Computed values

When tetragonal Au2RhSc (P4/mmm) is calculated with r2SCAN meta-GGA (remark: without LO-TO splitting), the ω_max(Γ) is 223 1/cm. When tetragonal In4Zn2TiZr5 (I4/mmm) is calculated with r2SCAN+SOC, the formation enthalpy is -0.4 eV atom⁻¹. We ran DFT (PBEsol) on rhombohedral Zn3CdS2Se2 (R3m) and found that its average electron effective mass is 0.11 m₀. We ran HSE06 hybrid DFT on CuAlF5 (Immm) and found that its V/N is 12 Å³ per atom.